We ran r²SCAN on Ca2CuSi (space group P21/m) and found that its magnetic moment is 0.08 μB/atom.
When BaSiAs2 (space group I-42d) is calculated with r2SCAN+rVV10, the hole mass (in the ab plane) is 0.62 m_e and the hole mass (along c) is 0.24 m_e.
We ran r²SCAN on TiAu6In (space group C2/m) and found that its volume is 17.6 Å³/atom.
When AuGeAs (space group C2) is calculated with r2SCAN shifted to the HSE06 gap, the theoretical onset above band gap is 0.32 eV, the onset of direct absorption at 10 per μm is 1.10 eV, the direct absorption at 589 nm is 45 per μm and the efficiency of an ideal solar cell 0.5 μm thick by direct absorption is 10.2 %.
When YSb2 (space group Pnma) is calculated with r2SCAN+rVV10, the states at the Fermi level is 0.55 per eV per atom.
When Zr2Ti2GaC3 (space group P63/mmc) is calculated with r²SCAN, the volume is 13.6 Å³/atom.
We ran r2SCAN+rVV10 on Rb2ZrS3 (space group Cmcm) and found that its electrons per atom (filled shells, Rb 4p) is 6.0, its band centre from the valence band top (filled shells, Rb 4p) is -10.36 eV, its electrons per atom (filled shells, Zr 4d) is 2.7, its electrons per atom (filled shells, S 3p) is 4.9 and its band centre from the valence band top (filled shells, S 3p) is -1.61 eV.
We ran r²SCAN on Y3RhPt2InSn2 (space group Amm2) and found that its nearest neighbours (Rh–Sn) is 2.71 Å, its nearest neighbours (Rh–In) is 2.79 Å, its nearest neighbours (Pt–Sn) is 2.87 Å and its nearest neighbours (Y–Pt) is 2.99 Å.
When Zr2RhPd5 (space group Pbam) is calculated with r²SCAN, the field gradient Vzz (Rh) is -8.99 ×10²¹ V/m² and the field gradient's asymmetry (Rh) is 0.10.
We ran r²SCAN on In2IrO6 (space group Pnnm) and found that its hole mass (along b) is 6.4 m_e, its hole mass (along a) is 7.7 m_e and its hole mass (along c) is 9.1 m_e.
When La6Ir2Te3Se (space group C2/m) is calculated with r2SCAN+rVV10, the nearest neighbours (La–Ir) is 2.79 Å, the nearest neighbours (La–Se) is 3.10 Å and the nearest neighbours (La–Te) is 3.23 Å.
We ran r2SCAN + SOC on YIrZn4 (space group F-43m) and found that its valence spin splitting is 2 meV, its conduction spin splitting is 53 meV and its conduction spin splitting coefficient α is 0.28 eV Å.